According to PET-OMAD-S (machine-learned potential), InAl2 in I4/mmm has a mean atomic volume of 19 Å3/atom.
At the PET-OMat-S (machine-learned potential) level, Pt$_2$NiRu in P4/mmm shows a mean atomic volume of 14 Å3/atom.